| crystal | space group | case | functional | result |
|---|---|---|---|---|
| Na₂Ca₂N | P3̄m1, No. 164 | - | optB86b-vdW | ρ_calc 1.66 g/cc; density of states at the Fermi level 0.372 per eV per atom |
| CuHgSBr | Pmn2₁, No. 31 | - | HSE06 | computed band gap 0.33 eV |
| macedonite (lead titanate) | - | temperature: 300, bands: hse06, carriers: holes, doping: 19 | r²SCAN's bands fitted to HSE06's (with spin-orbit coupling) | HSE06 band gap of the underlying bands, including spin–orbit coupling 3.04 eV |
| BaPbCl₄ | P2₁/m, No. 11 | - | r²SCAN, of the electrons alone, at long wavelengths | birefringence δ 0.023; index of refraction (n) 1.964 |
| NaInGe2O6 | C2/c | - | r²SCAN | formation enthalpy -1.91 eV per atom |
| MgAu₂Sn | P4/mmm, No. 123 | - | r²SCAN | formation enthalpy -0.29 eV per atom |
| BaSrCaSeO₆ | F4̄3m, No. 216 | - | r²SCAN | formation enthalpy -2.37 eV per atom |
| ZnGa₂P₄ | P2₁, No. 4 | - | HSE06 | computed minimum direct band gap 2.08 eV |
| NaPdH₂ | R3̄m, No. 166 | - | r²SCAN | average volume per atom 10.2 Å³/atom |
| YAg3Sc2S6 | P-31m | - | r²SCAN+rVV10 | computed minimum direct band gap 1.57 eV |
| NiCr₂Se₂S₂ | C2/m, No. 12 | - | r²SCAN | decomposition energy ΔEd (compound minus competing phases) 19 meV/atom |
| Cs2In2(Te4O10)(TeO3)2 | P-1 | - | HSE06 | formation enthalpy -1.25 eV per atom |